DFT results

Formula  Symmetry  System  Method  Sb Bader charge [e]  Atomic magnetic moment of antimony [μ_B]  V_rel [Å^3]  d_min(Sb-Si) [Å]  d_min(Sb-Ti) [Å]
TiSi  Pnma  added Sb atom, having taken the site of one Si, which it pushed off  DFT-r2SCAN  -1.13  0  28.2  2.60  2.63